Calculated properties

Within HSE06, an Ag dopant on a vanadium site (Ag_V) in high-pressure delta-V₂O₅ (site fraction 1/8) is found to have a theoretical energy separation between the highest filled and lowest empty states of 1.141 eV.
Within DD-PBE0, neutral antisite Ga on the Cu sublattice (Ga_Cu) in CuGaSi₂O₆ in R3, rhombohedral (supercell of 40 atoms) is found to have a theoretical energy separation between the highest filled and lowest empty states of 2.148 eV.
Within HSE06, an In dopant on a Te site (In_Te) in KTeOF₃ in P2₁, monoclinic (25% In substitution) is found to have a theoretical energy separation between the highest filled and lowest empty states of 3.550 eV, a total magnetization of the cell of 1 μ_B and a max. atomic spin moment m_s of 0.883 μ_B.
Within HSE06, neutral antisite As on the Ca sublattice (As_Ca) in CaScAsO in Pmma, orthorhombic (supercell of 32 atoms) is found to have a theoretical energy separation between the highest filled and lowest empty states of 0.000 eV.
A neutral O vacancy (site 5 of 5) in NiSe2V2O10 in P-1 (30-atom cell) was studied in DSH, where its theoretical energy separation between the highest filled and lowest empty states equals 3.510 eV, its total magnetization of the cell equals 6 μ_B and its max. atomic spin moment m_s equals 1.835 μ_B.
Ga₂AlNP₂ in P3m1, trigonal was studied in N12-SX, where its theoretical energy separation between the highest filled and lowest empty states equals 0.023 eV.
Within r2SCAN, neutral antisite As on the S sublattice (As_S) in AgAsS in Pnma, orthorhombic (supercell of 48 atoms) is found to have a theoretical energy separation between the highest filled and lowest empty states of 0.000 eV.
Within MS-PBEl, a Bi dopant on a Sn site (Bi_Sn) (next to 4 Ge) in Si₃Ge₂Sn in Cm, monoclinic (site fraction 1/6) is found to have a theoretical energy separation between the highest filled and lowest empty states of 0.000 eV.
Within r2SCAN+rVV10, CaAs₂ in Pnma, orthorhombic is found to have a theoretical energy separation between the highest filled and lowest empty states of 0.000 eV.
MgPdCuO₄ in Imma, orthorhombic was studied in PBEsol, where its theoretical energy separation between the highest filled and lowest empty states equals 0.000 eV.
Within LDA, a neutral As vacancy (V_As) (8-fold site) in RbK₃Cu₂As₂ in Pm, monoclinic (supercell of 32 atoms) is found to have a theoretical energy separation between the highest filled and lowest empty states of 0.000 eV.
Cu₂CdGeSe₄ in Pmn2₁, orthorhombic was studied in PBE0, where its theoretical energy separation between the highest filled and lowest empty states equals 1.579 eV.
A Bi dopant on an As site (Bi_As) (next to 3 Ag) in Sr₂AgCuAs₂ in P-6m2, hexagonal (site fraction 1/24) was studied in r2SCAN, where its theoretical energy separation between the highest filled and lowest empty states equals 0.128 eV.
Te substituting for Ga in SC16 GaAs in Pa-3 (1 in 32) was studied in MS0, where its theoretical energy separation between the highest filled and lowest empty states equals 0.000 eV.
Within r2SCAN+rVV10, CdZnO₂ in R3m, rhombohedral is found to have a theoretical energy separation between the highest filled and lowest empty states of 0.175 eV.
A Ru dopant on a Ge site (Ru_Ge) in ilmenite-type MgGeO₃ in R-3, rhombohedral (12.5% Ru substitution) was studied in PBEsol, where its theoretical energy separation between the highest filled and lowest empty states equals 0.154 eV.